First-principles data

Compound; Case; Method; Remark; Result
clean GaN(10-10); ordered monolayer of the carboxylic acid C7H6O2 (R-COOH → RCOO* + H*, R = phenyl, H* on a surface anion), 4.06 molecules per nm², 2 per cell; optB88-vdW on rev-vdW-DF2 geometries; not checked against measurements; ΔE_rxn per molecule (vs uncoated surface + gas, negative if favourable) -3.68 eV
bare rutile TiO2(110); ordered monolayer of the amine C4H11N (R-NH2 → RNH2*, R = butyl), 5.23 molecules per nm², 2 per cell; BEEF-vdW on rev-vdW-DF2 geometries; "not checked against measurements; sensitive to the slab's thickness; not every molecule is bonded to the surface"; ΔE_rxn per molecule (vs uncoated surface + gas, negative if favourable) -0.95 eV
clean Rh(111) single-crystal surface; ordered monolayer of the phosphonic acid C6H7O3P (R-PO(OH)2 → RPO3H* + ½ H2, R = phenyl), 4.6 molecules per nm², 2 per cell; r²SCAN+rVV10 on rev-vdW-DF2 geometries; not checked against measurements; "ΔE_rxn per molecule (vs uncoated surface + gas, negative if favourable) -2.11 eV; bare-surface work function Φ_0 5.25 eV"
bare tetragonal SrTiO3(001), TiO2-ended; ordered monolayer of the amine C4H11N (R-NH2 → RNH2*, R = butyl), 4.95 molecules per nm², 3 per cell; r²SCAN+rVV10 on rev-vdW-DF2 geometries; not checked against measurements; ΔE_rxn per molecule (vs uncoated surface + gas, negative if favourable) -1.41 eV
bare rutile SnO2(110); ordered monolayer of the phosphonic acid C7H9O3P (R-PO(OH)2 → RPO3H* + H*, R = benzyl, H* on a surface anion), 2.33 molecules per nm², 1 per cell; BEEF-vdW on rev-vdW-DF2 geometries; "not checked against measurements; sensitive to the slab's thickness; protons moved, so the layer isn't quite the equation's product"; ΔE_rxn per molecule (vs uncoated surface + gas, negative if favourable) -3.40 eV
clean Al(111) single-crystal surface; ordered monolayer of the carboxylic acid C12H24O3 (R-COOH → RCOO* + ½ H2, R = 11-hydroxyundecyl), 4.15 molecules per nm², 2 per cell; r²SCAN+rVV10 on rev-vdW-DF2 geometries; "not checked against measurements; a thicker slab binds a little more weakly"; ΔE_rxn per molecule (vs uncoated surface + gas, negative if favourable) -2.68 eV
clean Ag(111) single-crystal surface; ordered monolayer of the carboxylic acid C8H8O2 (R-COOH → RCOO* + ½ H2, R = benzyl), 3.47 molecules per nm², 1 per cell; BEEF-vdW on rev-vdW-DF2 geometries; not checked against measurements; "ΔE_rxn per molecule (vs uncoated surface + gas, negative if favourable) -0.41 eV; bare-surface work function Φ_0 4.68 eV"
clean Pt(111) single-crystal surface; ordered monolayer of the carboxylic acid C5H10O2 (R-COOH → RCOO* + ½ H2, R = butyl), 5 molecules per nm², 1 per cell; r²SCAN+rVV10 on rev-vdW-DF2 geometries; not checked against measurements; "ΔE_rxn per molecule (vs uncoated surface + gas, negative if favourable) -0.66 eV; bare-surface work function Φ_0 5.84 eV"